Aniline adsorbed on alpha-cristobalite SiO2(101) with 4.9 surface hydroxyls per nm² present as single silanols (10 Pa gas pressure, 1.63 nm² cell) was studied in transition-state theory on ωB97M-V//r2SCAN+rVV10 (remark: not checked against measurements), where its log10 of the equilibrium fractional coverage of the molecular (non-dissociated) precursor state at 250 °C, ignoring its reactions equals -5.8.

Within transition-state theory on rev-vdW-DF2//r2SCAN+rVV10, acetylacetone (enol) adsorbed on amorphous Si3N4, surface groups: 4.3 NH2/nm² + 4.3 NH/nm² (10 Pa gas pressure, 1.16 nm² cell) (remark: not checked against measurements; one patch of a glass that a learned potential made; the slab has a lower form) is found to have a log10 of the equilibrium fractional coverage of the molecular (non-dissociated) precursor state at 250 °C, ignoring its reactions of -7.7.

Within transition-state theory on optB88-vdW//r2SCAN+rVV10, H2 adsorbed on a full inhibitor layer of methanesulfonic acid (bound by MeSO3H + OH* → CH3SO3* + H2O; 3.6 per nm²) on a-Al2O3 slab with 7.2 surface OH per nm² (10 Pa gas pressure, 1.11 nm² cell) (remark: r2SCAN+rVV10 missed its lab check on layers' densities and losses; one patch of a glass that a learned potential made; the reference surface relaxed to a lower form; the slab has a lower form) is found to have a log10 of the equilibrium fractional coverage of the molecular (non-dissociated) precursor state at 250 °C, ignoring its reactions of -7.5.

Within transition-state theory on rev-vdW-DF2//r2SCAN+rVV10, TiCl4 adsorbed on clean Mo(110) (10 Pa gas pressure, 1.12 nm² cell) (remark: this method missed its lab check on desorption; the adsorbed molecule has a nearly broken bond) is found to have a log10 of the equilibrium fractional coverage of the molecular (non-dissociated) precursor state at 250 °C, ignoring its reactions of 0.0.

HfCl4 adsorbed on a full inhibitor layer of benzotriazole (bound by benzotriazole → C6H5N3*; 2.0 per nm²) on clean W(110) (10 Pa gas pressure, 1.48 nm² cell) was studied in transition-state theory on r2SCAN+rVV10 (remark: not checked against measurements; with estimated vibrations), where its log10 of the equilibrium fractional coverage of the molecular (non-dissociated) precursor state at 250 °C, ignoring its reactions equals -1.1.

(cyclopentadienyl)tris(dimethylamido)hafnium adsorbed on a full inhibitor layer of acetylacetone (enol) (bound by Hacac → C5H7O2* + ½ H2; 2.5 per nm²), less one molecule per cell, on bare Ru(0001) (1.57 nm² cell, gas at 10 Pa) was studied in transition-state theory on rev-vdW-DF2//r2SCAN+rVV10 (remark: not checked against measurements; with estimated vibrations), where its log10 of the equilibrium fractional coverage of the molecular (non-dissociated) precursor state at 250 °C, ignoring its reactions equals -7.1.

Within transition-state theory on r2SCAN+rVV10, dimethylbis(methylcyclopentadienyl)hafnium adsorbed on a full inhibitor layer of butanethiol (bound by BuSH + OH* → C4H9S* + H2O; 3.3 per nm²), less one molecule per cell, on a-HfO2 slab with 6.7 surface OH per nm² (10 Pa gas pressure, 1.19 nm² cell) (remark: not checked against measurements; one patch of a glass that a learned potential made; with estimated vibrations) is found to have a log10 of the equilibrium fractional coverage of the molecular (non-dissociated) precursor state at 250 °C, ignoring its reactions of -7.0.

Bis(ethylcyclopentadienyl)ruthenium adsorbed on a full inhibitor layer of butylphosphonic acid (bound by BuPO3H2 + OH* → PC4H10O3* + H2O; 4.5 per nm²), less one molecule per cell, on hydroxylated (-111) surface of monoclinic ZrO2, with 4.5 bridging OH groups per nm² (10 Pa gas pressure, 1.33 nm² cell) was studied in transition-state theory on ωB97M-V//r2SCAN+rVV10 (remark: not checked against measurements; the reference layer relaxed to a lower form; with estimated vibrations), where its log10 of the equilibrium fractional coverage of the molecular (non-dissociated) precursor state at 250 °C, ignoring its reactions equals -4.4.

Within transition-state theory on r2SCAN+rVV10, bis(ethylcyclopentadienyl)ruthenium adsorbed on a full inhibitor layer of trimethoxy(propyl)silane (bound by Si(nPr)(OMe)3 + H* → SiC5H13O2* + CH4O; 1.8 per nm²) on TiN(111) + 1 ML O (next-layer N sites) + 1/3 ML H (on O) (10 Pa gas pressure, 1.62 nm² cell) (remark: not checked against measurements; with estimated vibrations) is found to have a log10 of the equilibrium fractional coverage of the molecular (non-dissociated) precursor state at 250 °C, ignoring its reactions of -7.1.

HfCl4 adsorbed on a full inhibitor layer of acetylacetone (enol) (bound by Hacac + OH* → C5H7O2* + H2O; 3.1 per nm²), less one molecule per cell, on a-Ta2O5 slab with 4.7 surface OH per nm² (10 Pa gas pressure, 1.27 nm² cell) was studied in transition-state theory on optB88-vdW//r2SCAN+rVV10 (remark: not checked against measurements; one patch of a glass that a learned potential made; the slab has a lower form; with estimated vibrations), where its log10 of the equilibrium fractional coverage of the molecular (non-dissociated) precursor state at 250 °C, ignoring its reactions equals 0.0.